{"compound": "freestanding (101)-oriented tetragonal ZrO2 (P42/nmc) thin film with a thickness of 3 cation layers", "system": "indexed on a 3.6 × 3.6 × 5.2 Å cell, in-plane lattice relaxed, with areas as cut, bare", "method": "r²SCAN+rVV10", "remark": "not checked against measurements; the film left that phase as it relaxed, and what it became depends on the search; the k-mesh can miss a band edge", "IP (average of both sides) [eV]": 7.61, "electron affinity averaged over both surfaces [eV]": 3.26, "calculated band gap (counting any surface states) [eV]": 4.35}
{"compound": "adsorbate-free Ir (111) facet", "system": "surface Ir atom (bonded to 9 Ir, and to O of the adsorbate; level with the adsorbate-free surface's top heavy atom) beside intact adsorbed N2O, coverage 0.98 per nm²", "method": "r²SCAN ΔSCF on r²SCAN+rVV10 geometries", "remark": "at best metastable, as a reacted form is lower", "Ir 4f7/2 BE (vs. E_F, one-point calibration to experiment) [eV]": 60.75, "Ir 4f7/2 core-level shift with respect to the substrate line [eV]": -0.06, "initial-state contribution to the substrate-referenced iridium 4f7/2 binding-energy shift [eV]": -0.10, "Ir 4f7/2 final-state shift vs. the substrate line [eV]": 0.04}